Computed values

Q: What does r2SCAN give for SrY2S4 in Pnma (at 300 K)?
A: The lattice contribution to the thermal conductivity is 2.5 W/(m K), the lattice thermal conductivity κ_pure of isotopically pure material is 2.5 W/(m K), the κL at 100 nm grain size is 1.8 W/(m K), the thermal diffusivity α (lattice only) is 1.6 mm²/s, the constant-volume heat capacity is 1.56 MJ/(m³ K) and the heat-capacity-weighted anharmonic phonon linewidth as a percentage of frequency is 1.9.

Task: estimate the r2SCAN result for CaLaMgTaO6 in Pc (remark: signs depend on the cell's orientation).
Answer: piezoelectric charge coefficient d11 1.4 pC/N, piezoelectric charge coefficient d12 -0.9 pC/N, piezoelectric charge coefficient d13 -0.9 pC/N, piezoelectric charge coefficient d15 0.7 pC/N, piezoelectric charge coefficient d24 -0.6 pC/N and piezoelectric charge coefficient d26 -1.3 pC/N

Q: What does r2SCAN give for Na2B2S5 in Pnma?
A: The average frequency weighted by the Na partial VDOS is 119 cm⁻¹, the average frequency weighted by the B partial VDOS is 649 cm⁻¹ and the average frequency weighted by the S partial VDOS is 249 cm⁻¹.

Q: What does r2SCAN+rVV10 give for CsRbS4W in No. 11?
A: The mean force-constant self-term for Cs is 26 N/m, the mean force-constant self-term for Rb is 34 N/m, the mean force-constant self-term for W is 566 N/m and the mean force-constant self-term for S is 149 N/m.